Simulation summary

According to vdW-DF2, CdSn3O4 (Amm2, No. 38) (biaxial ε∥ = +1%, (001) plane) has a theoretical Eg of 0.58 eV. At the LDA level, In2SnS (I-42d, No. 122) (biaxial ε∥ = -0.75%, (001) plane) shows a lowest zone-centre optic mode frequency (negative when imaginary) of 37.44 cm⁻¹. At the LDA level, chalcopyrite lithium indium telluride shows a theoretical Eg of 1.49 eV. In the lab, it shows a band gap of 1.5 eV (tetragonal, direct). According to MACE-MPA-0 (machine-learned potential), Sn3Pb5O12 (P1) (+1% biaxial strain in the (001) plane) has an energy difference ΔE with respect to the unstrained lattice of 1.398 meV per atom and an average of the two in-plane principal stresses (tension taken as positive) of 1.420 GPa. At the MACE-MPA-0 (machine-learned potential) level, AgZnAsO4 (I-4, No. 82) shows a volume per atom of 15.7 Å³/atom. At the PET-OMAD-S (machine-learned potential) level, TiNbAl2 (Fm-3m, No. 225) (remark: without LO-TO splitting) shows a highest Γ-point phonon frequency of 331 cm⁻¹. According to WC, KLuO2 (P6_3/mmc, No. 194) has a theoretical Eg of 3.61 eV. According to TPSS, Sr2LuPO6 (Fm-3m) (started as R-3) has a ΔE (vs. Fm-3m phase) of 0.00 meV per atom. According to HSE06, MgCd2Zn2Se5 (Imm2, No. 44) has a theoretical Eg of 2.09 eV. According to PET-OMAD-S (machine-learned potential), CaInAlGe2 (P3m1, No. 156) has a volume per atom of 22.8 Å³/atom. At the MS2 level, ZnN (F-43m, No. 216) shows a D(E) averaged from about 0.4 eV below to about 0.4 eV above EF of 0.706 states/eV per atom. According to PBEsol, TiCrN (P4/nmm, No. 129) has an elastic tensor component C33 of 515.0 GPa, an elastic tensor component C44 of 134.7 GPa, a VRH Poisson's ratio of 0.252, a longitudinal sound speed in the polycrystalline material of 8.944 km s⁻¹, a polycrystalline shear wave velocity of 5.150 km s⁻¹ and a Debye temperature (elastic) of 787.5 K. According to HSE06, BaAgAuSiSe4 (C2, No. 5) has a CBM effective mass of 0.25 m0. At the HSE06 level, LuYTl2Te3S (Pm, No. 6) (in the LaYTl2Te3S lattice) shows a theoretical Eg of 1.59 eV. At the r²SCAN level, KNaCaSn (F-43m, No. 216) shows a theoretical Eg of 1.04 eV. According to r²SCAN, zircon-type LuVO4 (I41/amd) (+2% uniaxial strain along [110], other dimensions held) has a theoretical lowest direct bandgap of 3.316 eV. As measured, unstrained LuVO4 (I41/amd) has a band gap of 3.8 eV (single crystal).